{"formula": "cinnabar (HgS)", "case": "-2.25% biaxial strain in the (10-10) plane", "xc": "LDA (VWN)", "electron effective mass m* [m_e]": 0.84, "lab value": "unstrained HgS (zinc blende, F-43m): electron mass = 0.05 m_e"}